Computed values

crystal & symmetry & system & method & remark & result \\
\hline
ZrTiNb2I12 & C2/m & - & MS-B86bl & - & N(E) within ~0.4 eV of E$_{F}$ 0.837 states/eV per atom; spin polarisation of the electronic states near the Fermi level 21.91 %; maximum local spin moment 0.845 μB \\
GaPt$_{2}$Sc$_{2}$ & Immm, #71 & - & vdW-DF3-opt2 & - & N(E) within ~0.4 eV of E$_{F}$ 0.674 states/eV per atom \\
Ga$_{3}$Ir$_{2}$Sc$_{3}$ & P31m, #157 & - & HSE12s & - & N(E) within ~0.4 eV of E$_{F}$ 0.485 states/eV per atom \\
Zr4NiC3 & P63/mmc & Cl substituting for C (site 1 of 2), 1 in 18 & DFT-r2SCAN & - & N(E) within ~0.4 eV of E$_{F}$ 0.341 states/eV per atom \\
FeZn$_{2}$ & I4$_{1}$/amd, #141 & - & DFT-r2SCAN & - & N(E) within ~0.4 eV of E$_{F}$ 0.383 states/eV per atom; spin polarisation of the electronic states near the Fermi level -31.15 %; polycrystalline shear modulus in the Voigt-Reuss-Hill approximation 52.20 GPa; Hill-averaged Young's modulus 137.1 GPa; elastic constant C$_{11}$ 167.5 GPa; elastic constant C$_{12}$ 85.63 GPa \\
LaSc$_{3}$Zn$_{4}$ & P4/mmm, #123 & tantalum atom occupying a scandium lattice site (site 2 of 3), 1 of 12 replaced & DFT-HSE06 & - & N(E) within ~0.4 eV of E$_{F}$ 0.615 states/eV per atom \\
GeMn$_{2}$Rh$_{3}$ & P$\bar{3}$m1, #164 & - & DFT-HSE06 & - & N(E) within ~0.4 eV of E$_{F}$ 0.176 states/eV per atom; spin polarisation of the electronic states near the Fermi level 6.01 %; maximum local spin moment 4.176 μB \\
B$_{2}$CoFeLa & I$\bar{4}$m2, #119 & - & DFT-PBEsol & doubtful: it relaxed to a cell whose proportions differ from the given one's by over 8% & N(E) within ~0.4 eV of E$_{F}$ 0.626 states/eV per atom; polycrystalline shear modulus in the Voigt-Reuss-Hill approximation 77.82 GPa; Hill-averaged Young's modulus 197.5 GPa; Poisson's ratio (Hill) 0.269; polycrystalline longitudinal elastic wave velocity v$_{l}$ 5.923 km/s; transverse elastic wave velocity in the polycrystal 3.331 km/s \\